PBEsol gives orthorhombic Br3 K1 Sr1 (Cmcm) (remark: without LO-TO splitting) a maximum zone-center phonon frequency (no LO-TO splitting) of 156 cm^-1.
LDA predicts that orthorhombic P1 Rb1 S3(110) (Immm) (21.4 Å thick film) (remark: doubtful: it includes the strain energy of another functional's geometry) has a surface energy of 0.09 J/m2.
PBEsol gives MoSn2O6 (P42/mnm) (remark: doubtful) a ΔH_f of -1.73 eV per atom.
PBEsol gives tetragonal K1 Li1 S1(100) (P4/nmm) (8.5 Å thick film) an E_vac − E_VBM of 3.95 eV.
HSE06+D3 predicts that a sheet of tetragonal H4 I1 P1 (P4/nmm) (1L) has a cleavage energy of 0.42 J/m2.
r2SCAN predicts that tetragonal Al2 Lu5 N2 Y1 (I4/mmm) has an average DOS within approximately ±0.4 eV of the Fermi level of 0.373 states/eV per atom and an E_mix (ref. Y3AlN and Lu3AlN, both Pm-3m) of 2.652 meV per atom.
PET-OMat-S (machine-learned potential) gives Sn at the Ge position in tetragonal Ge1 Ni1 Zr4 (I422) (1 out of 4) an energy of substitution of 1.18 eV.
PBEsol gives a neutral Sn-on-Sr antisite defect in tetragonal Ni4 Sb3 Sn1 Sr2 (P-4m2) (pure-element reservoirs, 30-atom supercell) a formation enthalpy of 2.46 eV.